Simulation summary

r²SCAN+rVV10 gives the band of the antisymmetric C-H stretch of CH3 bonded to N (the higher in wavenumber of 2 such; 5 modes per cell) at the reacting site after the step O-H* + HfCp(NMe2)3 → O-Hf(NMe2)3* + CpH on α-cristobalite SiO2(101) with 4.9 single silanols per nm² (1.6 nm² cell) (remark: the product may have lower forms) an average bond length for the stretching mode of 1.094 Å and an axial component of the bond's Cartesian interatomic force constant of 29.4 eV/Å².
DFT (PBEsol) gives the band of the antisymmetric Si-C stretch of CH3 bonded to Si (mixed with the rock of CH3 bonded to Si; one mode per cell) at the reacting site after the step O-H* + SiMe3(NMe2) → O-SiMe3* + HNMe2 on OH/NH-terminated β-Si₃N₄(0001) (6.0 OH nm⁻², 6.0 NH nm⁻²) (slab model with a cell area of 1.5 nm²) (remark: the product may have lower forms) an average bond length for the stretching mode of 1.864 Å.
rev-vdW-DF2 predicts that the band of the antisymmetric Sn-H stretch of SnH3 bonded to Ge (one mode per cell) at the reacting site after the step SnH4(g) → SnH3* + H* (at neighbouring atoms of two dimers in one row (bare Ge and bare Ge)) on bare Si(001) slab with the (2×1) reconstruction (slab model with a cell area of 2.4 nm²) (remark: the product may have lower forms) has an average bond length for the stretching mode of 1.720 Å.
r²SCAN+rVV10 predicts that the band of the Si-H stretch of SiH bonded to Cl and two Rh (one mode per cell) at the reacting site before the step SiH2Cl* → SiH2* + Cl* (earlier: SiH2Cl2 dissociates at its bond to Cl) on clean Rh(111) surface (slab model with a cell area of 1.0 nm²) has an average bond length for the stretching mode of 1.483 Å and an axial component of the bond's Cartesian interatomic force constant of 16.8 eV/Å².
r²SCAN+rVV10 gives the band of the O-H stretch of OH bonded to Hf (one mode per cell) at the reacting site before the step O-H* + MoF6 → O-MoF5* + HF on hydroxylated monoclinic HfO2(-111), with 2.3 terminal OH and 2.3 bridging OH per nm² (1.3 nm² cell) (remark: other bonds also changed, which the equation doesn't show) an average bond length for the stretching mode of 0.961 Å and an axial component of the bond's Cartesian interatomic force constant of 49.7 eV/Å².
rev-vdW-DF2 predicts that the band of the C-H stretch of CH2 bonded to three Ru (the higher in wavenumber of 2 such; one mode per cell) at the reacting site after the step Me* → CH2* + H* (earlier: Me is adsorbed alone) on bare Ru(0001) (1.0 nm² cell) (remark: the product may have lower forms) has an average bond length for the stretching mode of 1.105 Å.
DFT (PBEsol) predicts that the band of the Al-O stretch of OH bonded to Al (mixed with the skeletal bend at Ga bonded to five O; the lower in wavenumber of 2 such; one mode per cell) at the reacting site after the step O-AlMe(OiPr)* + H2O → O-Al(OH)(OiPr)* + CH4 (earlier: AlMe2(OiPr) monomer binds at O-H and loses Me as CH4) on amorphous InGaZnO4 with 6.9 OH per nm² (1.2 nm² cell) (remark: one small patch, and a learned potential made the glass; the product may have lower forms) has an average bond length for the stretching mode of 1.713 Å.
DFT (PBEsol) predicts that the band of the O-H stretch of weakly hydrogen-bonded OH bonded to two Al (the lower in wavenumber of 2 such; one mode per cell) at the reacting site after the step O-SiMe3* + Al2Me6 → O-Al2Me5* + SiMe4 (earlier: SiMe3(NMe2) binds at O-H and loses NMe2 as HNMe2) on OH-terminated α-Al₂O₃(0001) with 15.3 bridging OH nm⁻² (slab model with a cell area of 1.4 nm²) (remark: the product may have lower forms) has an average bond length for the stretching mode of 0.974 Å.